DFT results

reaction CH<sub>2</sub>CHCHCO* + O* → CHCHCHCO* + OH* on the Rh(211) surface / rev-vdW-DF2 / carbon-hydrogen distance in the activated complex (bond being broken): 1.33 Å / r(H···O) of the newly forming bond in the transition structure: 1.27 Å / modulus of the imaginary harmonic frequency of the transition structure on a rigid slab: 1381 cm^-1 / net charge on the adsorbate at the saddle point (Bader partitioning): -1.16 e / ZPE correction to E<sub>a</sub>,fwd: -0.17 eV
CNC(CH3)NC + O → CNC(CH2)NC + OH reaction with all species adsorbed on Ru(0001) / rev-vdW-DF2 / carbon-hydrogen distance in the activated complex (bond being broken): 1.51 Å / r(H···O) of the newly forming bond in the transition structure: 1.17 Å / modulus of the imaginary harmonic frequency of the transition structure on a rigid slab: 1219 cm^-1 / net charge on the adsorbate at the saddle point (Bader partitioning): -1.77 e / ZPE correction to E<sub>a</sub>,fwd: -0.14 eV
reaction CH<sub>3</sub>C(CH<sub>2</sub>)O* + O* → CH<sub>3</sub>C(CH)O* + OH* on the Mo(110) surface / rev-vdW-DF2 / carbon-hydrogen distance in the activated complex (bond being broken): 1.52 Å / r(H···O) of the newly forming bond in the transition structure: 1.19 Å / modulus of the imaginary harmonic frequency of the transition structure on a rigid slab: 1254 cm^-1 / net charge on the adsorbate at the saddle point (Bader partitioning): -1.87 e / ZPE correction to E<sub>a</sub>,fwd: -0.11 eV
the reaction CCHCHO* + O* → CCHCO* + OH* on Ir(111) / rev-vdW-DF2 / carbon-hydrogen distance in the activated complex (bond being broken): 1.51 Å / r(H···O) of the newly forming bond in the transition structure: 1.11 Å / modulus of the imaginary harmonic frequency of the transition structure on a rigid slab: 699 cm^-1 / net charge on the adsorbate at the saddle point (Bader partitioning): -0.84 e / ZPE correction to E<sub>a</sub>,fwd: -0.20 eV